DFT results

bare Ru(10-10), surface Ru atom (bonded to 12 Ru; 3.0 Å below the surface's top heavy atom; one of 8 alike) by r2SCAN+rVV10 -> smallest bonded Ru–Ru distance 2.63 Å, d_max(Ru–Ru) 2.72 Å